{"compound": "clean (-111) surface of monoclinic HfO2", "system": "ordered monolayer of the sulfonic acid C6H6O3S (R-SO3H → RSO3* + H*, R = phenyl, H* on a surface anion)", "method": "optB88-vdW on rev-vdW-DF2 geometries", "remark": "this kind of calculation missed its lab check", "energetically most favourable coverage on a per-molecule basis, of 2.29 and 4.58 [molecules/nm²]": 2.29}
{"compound": "pristine (110) facet of Mo", "system": "ordered monolayer of the amine C12H27N (R-NH2 → RNH2*, R = dodecyl)", "method": "rev-vdW-DF2", "remark": "this kind of calculation missed its lab check", "surface density that minimises the energy per adsorbed molecule (3.58, 4.09 and 4.77 compared) [molecules/nm²]": 3.58}